[r2SCAN+rVV10] Sn2 cluster adsorbed on clean ZrN(100), energetically preferred flat adsorption geometry: min. d(Sn–Sn), intracluster = 3.19 angstrom, nearest-neighbor distance to a surface N atom = 2.24 angstrom, net atomic charge summed over the cluster, Bader method = -0.58 e, cluster net spin magnetic moment from Hirshfeld analysis = 0.0 μ_B, adhesion energy of the cluster to the support, without cluster relaxation energy (positive = attractive) = 5.40 eV
[r2SCAN+rVV10] 5-atom tin cluster on the (111) surface of iridium, lowest-energy 3D or upright configuration: min. d(Sn–Sn), intracluster = 3.06 angstrom, nearest-neighbor distance to a surface Ir atom = 2.60 angstrom, net atomic charge summed over the cluster, Bader method = 2.12 e, cluster net spin magnetic moment from Hirshfeld analysis = 0.0 μ_B, adhesion energy of the cluster to the support, without cluster relaxation energy (positive = attractive) = 12.20 eV
[PBEsol] 6-atom tin cluster on the (111) surface of rhodium, energetically preferred flat adsorption geometry: min. d(Sn–Sn), intracluster = 3.07 angstrom, nearest-neighbor distance to a surface Rh atom = 2.56 angstrom, net atomic charge summed over the cluster, Bader method = 2.50 e, cluster net spin magnetic moment from Hirshfeld analysis = 0.0 μ_B, adhesion energy of the cluster to the support, without cluster relaxation energy (positive = attractive) = 18.54 eV